intermetallic Ni3Ag3Sn2 [R3m], external pressure of 20 GPa | r2SCAN | density of electronic states g(E) within roughly 0.2 eV on either side of the Fermi level: 0.405 states/eV per atom
intermetallic Ag4CuAl5 [P-6m2], [11-20]–[0001] shear strain: +3.38% | LDA | density of electronic states g(E) within roughly 0.2 eV on either side of the Fermi level: 0.267 states/eV per atom | energy difference ΔE with respect to the unstrained lattice: 2.331 meV per atom | σ_shear: 1.363 GPa
WMoSi2C4 [P3m1], +1% biaxial strain in the (0001) plane | LAK | density of electronic states g(E) within roughly 0.2 eV on either side of the Fermi level: 0.363 states/eV per atom
Cd2SSe [R-3m] | PBEsol (remark: doubtful) | density of electronic states g(E) within roughly 0.2 eV on either side of the Fermi level: 0.130 states/eV per atom
lithium copper antimonide (Li2CuSb) [Fm-3m] | r2SCAN | density of electronic states g(E) within roughly 0.2 eV on either side of the Fermi level: 0.296 states/eV per atom | avg. Fermi velocity vF: 6.344 10⁵ m/s
Ga3InN3As [Cm] | r2SCAN | density of electronic states g(E) within roughly 0.2 eV on either side of the Fermi level: 0.063 states/eV per atom
intermetallic PdHgPb4 [I422] | revPBE | density of electronic states g(E) within roughly 0.2 eV on either side of the Fermi level: 0.416 states/eV per atom
PbMgPAs [R3m] | PW91 | density of electronic states g(E) within roughly 0.2 eV on either side of the Fermi level: 0.205 states/eV per atom | avg. Fermi velocity vF: 3.058 10⁵ m/s
Ga2NP [P3m1] | r2SCAN+D3(BJ)-ATM | density of electronic states g(E) within roughly 0.2 eV on either side of the Fermi level: 0.175 states/eV per atom
delta-HfN | r2SCAN | density of electronic states g(E) within roughly 0.2 eV on either side of the Fermi level: 0.301 states/eV per atom | avg. Fermi velocity vF: 11.02 10⁵ m/s
indium cadmium oxide (In2CdO4) [I4/mmm], external pressure of 4 GPa | LAK | density of electronic states g(E) within roughly 0.2 eV on either side of the Fermi level: 0.076 states/eV per atom
intermetallic ScNi5 [P6/mmm], [0001] axis strained uniaxially by -0.8% | PBEsol | density of electronic states g(E) within roughly 0.2 eV on either side of the Fermi level: 0.971 states/eV per atom | spin polarization near EF: -32.50 % | largest on-site spin moment: 0.389 μ_B
Ge2SbGaTe5 [P3m1] | LDA | density of electronic states g(E) within roughly 0.2 eV on either side of the Fermi level: 0.294 states/eV per atom
intermetallic TiAg [Pm-3m] | PBEsol | density of electronic states g(E) within roughly 0.2 eV on either side of the Fermi level: 0.931 states/eV per atom | avg. Fermi velocity vF: 2.854 10⁵ m/s | spin polarization near EF: -2.12 % | largest on-site spin moment: 0.701 μ_B
intermetallic Cu2AuAl [F-43m] | SCAN | density of electronic states g(E) within roughly 0.2 eV on either side of the Fermi level: 0.249 states/eV per atom | avg. Fermi velocity vF: 12.71 10⁵ m/s
KTiSn2O6 [Amm2] | revTPSS | density of electronic states g(E) within roughly 0.2 eV on either side of the Fermi level: 0.209 states/eV per atom
NiAs-type CrAs [P63/mmc] | LDA | density of electronic states g(E) within roughly 0.2 eV on either side of the Fermi level: 0.731 states/eV per atom | avg. Fermi velocity vF: 3.075 10⁵ m/s | spin polarization near EF: 18.11 % | largest on-site spin moment: 2.012 μ_B; vs expt.: CrAs (MnP type, Pnma): ordered moment = 1.7 μB (for Cr)
VTiCN [R3m], +2.4% uniaxial strain along [0001], other dimensions held | PBE | density of electronic states g(E) within roughly 0.2 eV on either side of the Fermi level: 0.436 states/eV per atom | avg. Fermi velocity vF: 4.040 10⁵ m/s
niobium tungsten selenide (NbWSe4), nanosheet, cell parameters taken from NbWS4 | PBE | density of electronic states g(E) within roughly 0.2 eV on either side of the Fermi level: 0.645 states/eV per atom
hafnium molybdenum nitride (HfMoN2) [Pnnm], [010] axis strained uniaxially by -1% | PBE | density of electronic states g(E) within roughly 0.2 eV on either side of the Fermi level: 0.445 states/eV per atom
Ni3Mn3AsP2 [P-6], -1.2% (0001) biaxial strain | rev-vdW-DF2 | density of electronic states g(E) within roughly 0.2 eV on either side of the Fermi level: 0.586 states/eV per atom | spin polarization near EF: -60.36 % | largest on-site spin moment: 2.258 μ_B
copper magnesium selenide (CuMgSe2) [R3m], ε = +2% along [0001], all other strain components zero | r2SCAN | density of electronic states g(E) within roughly 0.2 eV on either side of the Fermi level: 0.583 states/eV per atom | avg. Fermi velocity vF: 3.496 10⁵ m/s
Pt3SSe3Te2 [P3m1], +0.5% biaxial strain in the (0001) plane | PBE (remark: doubtful) | density of electronic states g(E) within roughly 0.2 eV on either side of the Fermi level: 0.293 states/eV per atom
chromium molybdenum carbide (CrMoC2) [P4/mmm], cell parameters taken from CrTaC2 | PBE | density of electronic states g(E) within roughly 0.2 eV on either side of the Fermi level: 0.424 states/eV per atom | avg. Fermi velocity vF: 4.112 10⁵ m/s | spin polarization near EF: -5.55 % | largest on-site spin moment: 2.324 μ_B
niobium zirconium nitride (Nb3ZrN4) [Pm-3m] | r2SCAN (remark: doubtful) | density of electronic states g(E) within roughly 0.2 eV on either side of the Fermi level: 0.487 states/eV per atom
tin silicide (SnSi2) [P6/mmm] | rev-vdW-DF2 | density of electronic states g(E) within roughly 0.2 eV on either side of the Fermi level: 0.565 states/eV per atom | avg. Fermi velocity vF: 10.79 10⁵ m/s
YCd3 [Fm-3m], at 4 GPa | PBEsol | density of electronic states g(E) within roughly 0.2 eV on either side of the Fermi level: 0.307 states/eV per atom | avg. Fermi velocity vF: 8.585 10⁵ m/s
aluminum tantalum carbide (AlTaC2) [P3m1] | PBE | density of electronic states g(E) within roughly 0.2 eV on either side of the Fermi level: 0.124 states/eV per atom
AgZrTeSe [R3m], external pressure of 8 GPa | BLYP | density of electronic states g(E) within roughly 0.2 eV on either side of the Fermi level: 0.567 states/eV per atom | avg. Fermi velocity vF: 4.284 10⁵ m/s
CsCl-type RhY | PBEsol | density of electronic states g(E) within roughly 0.2 eV on either side of the Fermi level: 0.561 states/eV per atom | avg. Fermi velocity vF: 4.781 10⁵ m/s | Voigt–Reuss–Hill shear modulus: 37.50 GPa | Hill-averaged Young's modulus: 102.0 GPa | elastic modulus C11: 165.8 GPa | elastic modulus C12: 100.1 GPa
tin rhenium sulfide (SnReS4) [P2/m], external pressure of 4 GPa | rev-vdW-DF2 (remark: doubtful: the average over energy may be far from the value at the Fermi level itself, and can even change the other way) | density of electronic states g(E) within roughly 0.2 eV on either side of the Fermi level: 0.586 states/eV per atom
ZnSnBi2 [R3m], +3% shear strain between [11-20] and [0001] | PBEsol | density of electronic states g(E) within roughly 0.2 eV on either side of the Fermi level: 0.161 states/eV per atom | avg. Fermi velocity vF: 6.038 10⁵ m/s | energy difference ΔE with respect to the unstrained lattice: 1.038 meV per atom | σ_shear: 0.338 GPa